| crystal | system | theory | remark | energy change from the stoichiometric interface (relative to O2 at 0 K, uncorrected) [eV per O added] |
|---|---|---|---|---|
| short-circuited TiN(111)/Pca2_1-Hf0.5Zr0.5O2(001)/TiN(111) heterostructure with each electrode terminated by its Ti plane | cation-ordered alloy, 8 cation planes thick, rocksalt TiN coherently strained to the film, sharp interfaces, no domain walls, P with respect to cubic fluorite, oxygen excess of 1/2 per outermost cation at the upper interface, P away from that interface | RPBE on r2SCAN+rVV10 geometries | not checked against measurements; the film became distorted at an interface; the reference film became distorted at an interface; includes any change in the interface's reconstruction | -4.79 |
| a shorted capacitor of polar (Pca21) Hf0.5Zr0.5O2 (001) between Mo(110) electrodes | 8 cation planes thick, ordered alloy, bcc Mo strained to fit the film, abrupt single-domain model, polarization counted from cubic fluorite, with 1 O added for each outermost cation at its top interface, polarized toward the top interface | PBEsol with a finer k-mesh on r2SCAN+rVV10 geometries | not checked against measurements; includes any change in the interface's reconstruction | -4.05 |
| orthorhombic (Pca2_1) Hf0.5Zr0.5O2(111) ferroelectric capacitor with Ru(0001) electrodes at zero bias | single-domain ordered-alloy slab with 6 cation planes, hexagonal close-packed ruthenium strained to match it, abrupt contacts, P = 0 for cubic fluorite, oxygen excess of 1/4 per outermost cation at the top contact, P directed toward it | PBEsol with a finer k-mesh on r2SCAN+rVV10 geometries | not checked against measurements; includes any change in the interface's reconstruction | -3.14 |